Simulation summary

Task: estimate the GGA-PBE result for ordered Zr$_{0.5}$Ti$_{0.5}$O$_{2}$ (space group I$\bar{4}$m2).
Answer: lowest zone-centre optic mode frequency (negative when imaginary) -175.2 1/cm and average electronic part of the relative permittivity 5.559